Simulation summary

HSE06 predicts that Hf substituting for Ta (11-fold site) in TaRuB (space group Pmma) (1 in 12) (remark: doubtful: the cell isn't fully relaxed) has a N(E) within ~0.4 eV of EF of 0.276 states/eV per atom. r2SCAN gives a Rh-on-Pt substitution (RhPt) in CuPtF6 (space group R-3) (1 in 4) a N(E) within ~0.4 eV of EF of 0.350 states/eV per atom, a spin polarisation near the Fermi level of -71.84 %, a total magnetic moment per cell of 5 μB and a maximum spin magnetic moment on a single atom of 0.858 μB. HSE06 gives Hf4RhCu (space group P4/mmm) a N(E) within ~0.4 eV of EF of 0.482 states/eV per atom. vdW-DF3-opt2 predicts that a Ta-on-Ti substitution (TaTi) (next to 8 Fe) in Ti4Fe3Ni (space group Pmmm) (1 in 16) has a N(E) within ~0.4 eV of EF of 0.865 states/eV per atom. HSE06 predicts that a Si-on-Cu substitution (SiCu) in L12 AuCu3 (space group Pm-3m) (1 in 24) has a N(E) within ~0.4 eV of EF of 0.233 states/eV per atom. optPBE-vdW predicts that Heusler MnCo2Sn has a N(E) within ~0.4 eV of EF of 0.451 states/eV per atom, a spin polarisation near the Fermi level of 49.26 % and a maximum spin magnetic moment on a single atom of 3.155 μB. In the lab, it shows an ordered moment of 3.6 μB (L2_1, for Mn). PBEsol predicts that a neutral Hf vacancy in HfZnGa6 (space group P4/mmm) (32-atom cell) has a N(E) within ~0.4 eV of EF of 0.398 states/eV per atom. r2SCAN gives Pd substituting for Ag in La2AgCu3 (space group Fmmm) (1 in 6) a N(E) within ~0.4 eV of EF of 0.636 states/eV per atom. r2SCAN predicts that Sc4AsSbBi2 (space group P2/m) has a N(E) within ~0.4 eV of EF of 0.195 states/eV per atom. r²SCAN+SOC gives Zr2In (space group Cmcm) a N(E) within ~0.4 eV of EF of 0.950 states/eV per atom. PBEsol predicts that a neutral Ni-on-Au antisite in Ni7Au2 (space group P-31m) (27-atom cell) has a N(E) within ~0.4 eV of EF of 1.522 states/eV per atom, a spin polarisation near the Fermi level of -65.04 %, a total magnetic moment per cell of 13.23 μB and a maximum spin magnetic moment on a single atom of 0.690 μB. SOGGA gives YNiAu (space group P21/c) a N(E) within ~0.4 eV of EF of 0.677 states/eV per atom. N12 gives WAl4 (space group Cm) a N(E) within ~0.4 eV of EF of 0.328 states/eV per atom. HSE06 predicts that ScCu8Sn3 (space group P3m1) has a N(E) within ~0.4 eV of EF of 0.284 states/eV per atom. optB88-vdW gives a P-on-N substitution (PN) (next to 3 Ca, 2 Hf and 1 Ta) in Ca2HfTaN4 (space group P2/m) (1 in 16) a N(E) within ~0.4 eV of EF of 0.211 states/eV per atom. HSEsol predicts that Y6PtTe3S2 (space group C2/m) has a N(E) within ~0.4 eV of EF of 0.335 states/eV per atom. OFR2 gives a neutral Ca vacancy (VCa) (9-fold site) in Ca5Bi3O12 (space group P-62m) (40-atom cell) a N(E) within ~0.4 eV of EF of 0.021 states/eV per atom. PBEsol predicts that a Lu-on-Sc substitution (LuSc) (next to 8 Mg and 6 Sc) in CaMg5Sc4 (space group P4/mmm) (1 in 16) has a N(E) within ~0.4 eV of EF of 1.057 states/eV per atom. r2SCAN predicts that Y5Sc3C2N2S4 (space group Cm) has a N(E) within ~0.4 eV of EF of 0.244 states/eV per atom and a ΔH_mix relative to Y4CNS2 (P2/m) and Sc4CNS2 (P2/m) of 32.59 meV/atom. PBEsol predicts that a neutral Ge vacancy (VGe) (site 4 of 6) in Sn3Ge7Si2 (space group C2) (36-atom cell) has a N(E) within ~0.4 eV of EF of 0.205 states/eV per atom. PBEsol gives a neutral Te vacancy (VTe) (site 3 of 3) in Ba2GaTe4 (space group P21/m) (28-atom cell) (remark: doubtful) a N(E) within ~0.4 eV of EF of 0.025 states/eV per atom. HSE06 predicts that Sc substituting for Ca (17-fold site) in CaSi3 (space group I4/mmm) (1 in 16) has a N(E) within ~0.4 eV of EF of 0.283 states/eV per atom. PBEsol gives MgNi2Cu3 (space group P6/mmm) a N(E) within ~0.4 eV of EF of 0.717 states/eV per atom. HSE06 predicts that a Ti-on-Sc substitution (TiSc) in ScZnGaAl (space group Pmmm) (1 in 8) has a N(E) within ~0.4 eV of EF of 0.254 states/eV per atom.